gas-phase dissociation Sc(NH2)(OiPr)2 → Sc(NH2)(OiPr) + OiPr; r2SCAN-D4//ωB97X-D3(BJ) (remark: not checked against measurements); bond strength (BDE, 0 K): 4.90 eV
cubic Y$_{2}$O$_{3}$ (Ia$\bar{3}$), $\mathrm{Mn_{i}}$, optimal growth conditions for doping, Mn at 0 eV on a chemical-potential scale where the pure element is 0; r2SCAN with HSE06 band edges (remark: a lower state may be missing; not checked against measurements); formation energy at the VBM for charge state +2: -4.06 eV; formation energy at the VBM for charge state +1: -0.12 eV; formation energy at the VBM for charge state 0: 4.55 eV; formation energy at the VBM for charge state -1: 9.47 eV; formation energy at the VBM for charge state -2: 15.12 eV; formation energy with the Fermi level at midgap: 1.59 eV
AlH(CH$_{3}$)$_{2}$ adsorbed on aluminum-terminated RuAl(100) with a precoverage of 2.5 ethylcyclopentadienyl per nm², in-plane cell area 1.61 nm²; optB88-vdW//rev-vdW-DF2 (remark: the same calculation in rev-vdW-DF2 missed its lab check on clean surfaces; the layer rearranges into a higher form than its reference, and a lower one may exist; the search may have missed a lower arrangement of the layer; the clean surface's cell may differ in width); shift in adsorption energy vs. the clean surface (positive if weaker): 0.72 eV
oxidation in aqueous solution of the Si-Si bond in Si(OH)-Si at a corner atom of a ten-silicon-atom cage capped with H, mimicking a (111) face, by H$_{2}$O$_{2}$ together with NH$_{3}$, 3 further explicit H2O molecules, [etchant] 1 M, preassociated, alternative path, multistep oxidation pathway; ωB97M-V/SMD//B3LYP-D4 (remark: this method missed its lab check); overall free-energy barrier ΔG‡ (25 °C, largest climb from the reactants or any earlier minimum): 66.4 kJ/mol
CaF2 (Fm-3m), interstitial Ga, in the lowest form on its migration path; HSE06 hybrid DFT (remark: a rival form or path lies close; not checked against measurements); isotropic elastic dipole in charge state +1 with the Fermi level at the VBM (positive for lattice expansion): 11.2 eV
gas-phase dissociative ionization e⁻ + ScCl2(OSiMe3) → ScCl2⁺ + OSiMe3 + 2 e⁻; ωB97M-V//ωB97X-D3(BJ) (remark: not checked against measurements); thermodynamic energy threshold E$_{thr}$ at 0 K: 12.92 eV
the gas-phase ligand exchange WO2Cl2 + Al(C2H5)3 → WO2(C2H5)Cl + Al(C2H5)2Cl; CCSD(T)//ωB97X-D3(BJ) (remark: not checked against measurements); ΔH of reaction at 298 K: -69.1 kJ/mol
grain-boundary P in fcc Cu, S11 (332)[1$\bar{1}$0] symmetric tilt boundary, one segregated atom for every 1.20 nm² of boundary; r2SCAN meta-GGA (remark: this method missed its lab check); E$_{seg}$,min (from a bulk Cu substitutional site, negative if bound): -0.57 eV
atomic F adlayer on the Ni/Si-terminated NiSi(010) surface, b < a < c setting, 5.2 F/nm²; RPBE on rescaled rev-vdW-DF2 geometries (remark: the same calculation in rev-vdW-DF2 missed its lab check on pure metals); mean adsorption energy per adsorbed F atom with respect to gaseous HF minus 0.5 H$_{2}$, negative = exothermic: -1.39 eV
reaction MoCp(CO)2(NO)* + O* → MoCp(CO)(NO)* + CO2* on Mo(110) precovered with 11.4 O per nm², in-plane cell area 1.75 nm²; harmonic transition-state theory on optB88-vdW//rev-vdW-DF2 (remark: the same calculation in rev-vdW-DF2 missed its lab check on clean surfaces' barriers; the layer rearranges into a higher form than its reference, and a lower one may exist; the layer rearranges into a lower form than its reference; the layer has a lower arrangement that the search missed; may be too fast, as any rise to the separated fragments isn't counted); log10 of the forward reaction rate per site in s⁻¹ at unit coverages and 200 °C: -8.5; log10 of the forward reaction rate per site in s⁻¹ at unit coverages and 300 °C: -4.6; log10 of the forward reaction rate per site in s⁻¹ at unit coverages and 400 °C: -1.9
amorphous In-Ga-Zn oxide (In:Ga:Zn = 1:4:1), O atom (neighbours Ga at 1.83 Å (which has 4 O), Ga at 1.89 Å (4 O), In at 2.20 Å (5 O)), defect-free, quenched sample 3, 1 eV broadening, energy scale calibrated to ZnO's measured peak; r2SCAN with a full core hole (remark: such values missed their lab check; a learned potential made the glass); E$_{onset}$ (O K-edge, σ = 0.25 Mb): 532.55 eV; normalized first moment of the O K-edge XAS spectrum over 528–548 eV: 538.48 eV; energy position of peak 1 of 4 in the O K-edge X-ray absorption near-edge structure: 533.9 eV; position of the 2nd of 4 oxygen K-edge absorption peaks: 536.5 eV; E$_{peak}$ (O K-edge absorption, peak 3 of 4): 539.3 eV; O K-edge XAS peak position (4th of 4 peaks): 545.5 eV
gas-phase oxidative addition Ru(CH3)Cp(CO) + CH3CH2I → Ru(C2H5)(CH3)CpI(CO); PBE0-D3(BJ)//ωB97X-D3(BJ) (remark: the same calculation in ωB97M-V missed its lab check on activation energies; backside and radical paths weren't searched); enthalpy of activation at 298 K (singlet pathway, from separated reactants): 28.3 kJ/mol